Within RPBE, the (31-1) surface of HfNbC2 (space group C2/m) (remark: on (31−1), C next to C and Hf, O to Nb) is found to have a final-state energy EFS for CO dissociation (adjacent fragments, RPBE) of 1.06 eV.